Calculated properties

formula	symmetry	case	method	net moment [μB/atom]
MnFe2Ni	I4/mmm	(100) surface, 5.2 Å film	r2SCAN	2.54